Computed values

Crystal & Space group & System & measured & Method & Result \\
\hline
Bi2S3 & - & sheet, -1% biaxial strain in its plane & - & PET-OMat-S (machine-learned potential) & lowest optical phonon at the zone centre (negative if imaginary) 35.19 cm⁻¹ \\
TaVN$_{2}$ & P-3m1, No. 164 & - & - & MACE-MPA-0 (machine-learned potential) & bulk modulus 273 GPa \\
Fe$_{9}$CoPt$_{2}$ & P2/m, No. 10 & strained +1.2% in shear between [001] and [010] & - & DFT (PBEsol) & mean distance to the nearest neighbour 2.458 Å; shortest distance from Fe to its first shell of neighbours 2.409 Å; longest distance from Fe to its first shell of neighbours 3.176 Å \\
PbSi$_{3}$C$_{2}$Ge$_{2}$ & R3m, No. 160 & - & - & DFT-LDA & energy of formation 0.21 eV/atom \\
ZrTi9Ge6 & Amm2 & - & - & DFT (PBE) & computed band gap 0.00 eV \\
RuAg & Cmmm, No. 65 & at 9 GPa & - & DFT (PBEsol) & lattice constant a 2.731 Å; lattice constant b 4.498 Å; lattice constant c 4.719 Å; density 11.97 g/cm³; mean distance to the nearest neighbour 2.631 Å; shortest distance from Ru to its first shell of neighbours 2.631 Å \\
hexagonal diamond Si & P6$_{3}$/mmc, No. 194 & - & Si (Fd-3m): hole mass 0.55 m_e (averaged mass) & rSCAN & hole mass (harmonic mean over directions) 0.261 m_e \\
MnFe2 & Fmmm & +3% shear strain between [001] and [100] & - & LAK & net moment 2.83 μB/atom \\